Computed values

La3P2S (space group P-3m1), (11-20) surface, 4.2 Å film by TM (remark: doubtful: it includes the strain energy of another functional's geometry) → surface energy 1.17 J/m2
KZn4P3 (space group R-3m), (11-20) surface, 8.0 Å film by r2SCAN+rVV10 → surface energy 0.68 J/m2
(101̄0) Pd₂SbZr surface (space group No. 194), 3.8 Å slab by HSE06 (remark: doubtful: it includes the strain energy of another functional's geometry) → surface energy 1.61 J/m2
(001) GeNdTi surface (space group No. 129), 7.8 Å slab by PET-OMat-S (machine-learned potential) → surface energy 0.30 J/m2
SrRu2O6 (space group P-31m), (10-11) surface, 10.2 Å film by MACE-MPA-0 (machine-learned potential) → surface energy 0.60 J/m2
(110) AgAuSn surface (space group No. 216), 6.8 Å slab by r2SCAN+SOC (remark: doubtful: it includes the strain energy of another functional's geometry) → surface energy 0.78 J/m2
(010) Hf₂N₂TiZr surface (space group No. 38), 7.5 Å slab by r2SCAN+SOC (remark: doubtful: it includes the strain energy of another functional's geometry) → surface energy 2.44 J/m2
(110) GaNiPtRh surface (space group No. 216), 8.4 Å slab by r²SCAN (remark: doubtful: it includes the strain energy of another functional's geometry) → surface energy 1.64 J/m2